Na4MgTe2Cl2 (I4/mmm, #139) by DFT (LDA) => lowest ω_opt(Γ) (< 0 if imaginary) 49.87 1/cm
Pb2SSe (C2/m, #12) by DFT (LDA) => lowest ω_opt(Γ) (< 0 if imaginary) 40.84 1/cm
La2GaAl2As (Imm2, #44) by MACE-MPA-0 (machine-learned potential) => lowest ω_opt(Γ) (< 0 if imaginary) 55.02 1/cm
NaCaLaI6 (P312, #149) by PET-OMat-S+D3(BJ) (machine-learned potential) => lowest ω_opt(Γ) (< 0 if imaginary) 26.45 1/cm
Ga2AlP2As (Imm2, #44) by DFT-PBEsol => lowest ω_opt(Γ) (< 0 if imaginary) 83.45 1/cm
TaAl12 (Im-3) by PET-OMat-S (machine-learned potential) => lowest ω_opt(Γ) (< 0 if imaginary) 118.5 1/cm
Hf3S5Se (R3) by PBE+D3(BJ) => lowest ω_opt(Γ) (< 0 if imaginary) 55.97 1/cm
RhCo (P-6m2) by DFT-PBE => lowest ω_opt(Γ) (< 0 if imaginary) 150.3 1/cm
Ti5C2N3 (C2/m) by PET-MAD-S 1.6 (machine-learned potential) => lowest ω_opt(Γ) (< 0 if imaginary) 227.6 1/cm
MgCd2Zn2Te5 (R3m) by PET-OMat-S+D3(BJ) (machine-learned potential) => lowest ω_opt(Γ) (< 0 if imaginary) 19.99 1/cm
MoGeSi (Fdd2, #43) by PET-MAD-S 1.6 (machine-learned potential) => lowest ω_opt(Γ) (< 0 if imaginary) 144.4 1/cm
BaSrZr2O6 (I-42m, #121) by DFT-PBE => lowest ω_opt(Γ) (< 0 if imaginary) -52.25 1/cm
Li4MgHg2Ge (R3m, #160) by PET-MAD-S 1.6 (machine-learned potential) => lowest ω_opt(Γ) (< 0 if imaginary) 43.42 1/cm
TaWC (P3m1, #156) by DFT-PBEsol => lowest ω_opt(Γ) (< 0 if imaginary) 143.9 1/cm
BiSbSTe2 (R3m, #160) by MACE-MPA-0+D3(BJ) (machine-learned potential) => lowest ω_opt(Γ) (< 0 if imaginary) 44.07 1/cm
InGa4As3Sb2 (Imm2, #44) by DFT-PBE => lowest ω_opt(Γ) (< 0 if imaginary) 39.09 1/cm
HfZrAs4 (Pmn2_1, #31) by MACE-MPA-0 (machine-learned potential) => lowest ω_opt(Γ) (< 0 if imaginary) 75.49 1/cm
TaMoN2 (P6_3/mmc, #194) by DFT-PBE => lowest ω_opt(Γ) (< 0 if imaginary) 108.1 1/cm
PtCuAl3 (P3m1, #156) by EAM (force field) (remark: doubtful: it relaxed to a cell whose proportions differ from the given one's by over 8%) => lowest ω_opt(Γ) (< 0 if imaginary) 61.59 1/cm
Ga2Al2As3Sb (R3m, #160) by PET-OMat-S (machine-learned potential) => lowest ω_opt(Γ) (< 0 if imaginary) 46.78 1/cm
Bi2Te2S (R-3m), sheet, 1 layer by PBE+D3(BJ) => lowest ω_opt(Γ) (< 0 if imaginary) 38.13 1/cm
GeSiP2 (Cm, #8) by PET-MAD-S 1.6 (machine-learned potential) => lowest ω_opt(Γ) (< 0 if imaginary) 128.3 1/cm
SnGeSb2Te5 (Cm, #8) by MACE-MPA-0 (machine-learned potential) => lowest ω_opt(Γ) (< 0 if imaginary) -77.95 1/cm
TaNb3AsP3 (Cm, #8) by PET-MAD-S 1.6 (machine-learned potential) => lowest ω_opt(Γ) (< 0 if imaginary) 133.0 1/cm
Pt2GeSi (Pmma, #51) by PET-OMat-S (machine-learned potential) => lowest ω_opt(Γ) (< 0 if imaginary) 39.61 1/cm
InGaNSb (P3m1, #156) by PET-OMat-S (machine-learned potential) => lowest ω_opt(Γ) (< 0 if imaginary) 51.34 1/cm
WRuO4 (P-42_1m, #113) by DFT-PBEsol => lowest ω_opt(Γ) (< 0 if imaginary) 137.0 1/cm
Cd3HgZnTe5 (Cm, #8) by PET-OMAD-S+D3(BJ) (machine-learned potential) => lowest ω_opt(Γ) (< 0 if imaginary) 20.31 1/cm
Pb3S2Se (Immm) by r2SCAN+rVV10 => lowest ω_opt(Γ) (< 0 if imaginary) 26.48 1/cm
MgSiAs2 (P3m1) by PET-OMat-S (machine-learned potential) => lowest ω_opt(Γ) (< 0 if imaginary) 63.72 1/cm
ScAl2In3N6 (C2/m, #12) by DFT-PBEsol => lowest ω_opt(Γ) (< 0 if imaginary) 132.9 1/cm, average electronic part of the relative permittivity 8.071
HfTiNbN3 (I4mm) by PET-OMat-S (machine-learned potential) => lowest ω_opt(Γ) (< 0 if imaginary) 121.9 1/cm